[PBEsol] Cu (Fm-3m), adsorbed atomic Se on the (111) surface, unreconstructed, with the B step (close-packed, with a triangular microfacet), on the vicinal (332) surface with terraces 11.7 Å wide, one Se per 7.6 Å of step, with Se at the step, bonded to 2 Cu of the step's edge (remark: not checked against measurements; on a coarse k-mesh; may be a saddle): energy above the most favorable binding site at the step = 0.89 eV
[PBEsol] Mo (Im3̄m), Cl adatom on the (110) surface, unreconstructed, with the step along [1-11], on the vicinal (5 4 -1) surface with terraces 11.5 Å wide, one Cl per 8.1 Å of step, with Cl at the step, bonded to 2 Mo of the terrace and 1 Mo of the step's foot (remark: not checked against measurements; on a coarse k-mesh; may be a saddle): energy above the most favorable binding site at the step = 0.62 eV
[PBEsol] Ag (Fm3̄m), S adatom on the (111) surface, unreconstructed, with the A step (close-packed, with a square microfacet), on the vicinal (557) surface with terraces 14.1 Å wide, one S per 8.6 Å of step, with S at the step, in an hcp hollow, bonded to 1 Ag of the step's foot and 2 Ag of the terrace (remark: not checked against measurements; on a coarse k-mesh; may be a saddle): energy above the most favorable binding site at the step = 0.48 eV
[PBEsol] Pt (Fm3̄m), S adatom on the (111) surface, unreconstructed, with the B step (close-packed, with a triangular microfacet), on the vicinal (332) surface with terraces 12.8 Å wide, one S per 8.3 Å of step, with S at the step, in an fcc hollow, bonded to 2 Pt of the terrace and 1 Pt of the step's foot (remark: not checked against measurements; on a coarse k-mesh; may be a saddle): energy above the most favorable binding site at the step = 0.50 eV
[PBEsol] Ru (P63/mmc), adsorbed atomic O on the (0001) surface, unreconstructed, with the B step (close-packed, with a triangular microfacet), on the vicinal (01-19) surface with terraces 10.5 Å wide on average, between A and B steps in turn, one O per 8.1 Å of step, with O at the step, in an hcp hollow, bonded to 2 Ru of the terrace and 1 Ru of the step's foot (remark: not checked against measurements; on a coarse k-mesh; may be a saddle): energy above the most favorable binding site at the step = 0.56 eV
[PBEsol] Ni (Fm3̄m), O adatom on the (111) surface, unreconstructed, with the A step (close-packed, with a square microfacet), on the vicinal (557) surface with terraces 12.0 Å wide, one O per 7.3 Å of step, with O at the step, bonded to 1 Ni of the step's edge (remark: not checked against measurements; on a coarse k-mesh; may be a saddle): energy above the most favorable binding site at the step = 1.72 eV